SevenNet-l3i5 (machine-learned potential) run on GaN2W [P63/mmc, no. 194] finished: energy of formation = -0.19 eV/atom
PBEsol run on ordered GaP0.2As0.8 [R3m, no. 160] finished: energy of formation = -0.33 eV/atom
MS2 run on BrNa2PRb2 [P4mm, no. 99] (remark: doubtful: it includes the strain energy of another functional's geometry) finished: energy of formation = -0.81 eV/atom
r2SCAN run on ordered PbGe0.5Si2.5 [Cmm2, no. 35] finished: energy of formation = 0.27 eV/atom